First-principles data

ScIn₂N₃ in P3̄m1, no. 164, -1.5% equibiaxial strain in (0001) by PBE0 -> computed direct gap Eg,dir 2.975 eV
HfRhNiCu in Pmmm, no. 47 by DFT-PBEsol -> enthalpy of formation -0.55 eV per atom
Sr₂OTe in P4/nmm, no. 129 by WC (remark: doubtful: it includes the strain energy of another functional's geometry) -> enthalpy of formation -2.27 eV per atom
aluminum monoxycarbide in R3̄m, no. 166, +3% equibiaxial strain in (112̄0) by vdW-DF -> computed direct gap Eg,dir 0.357 eV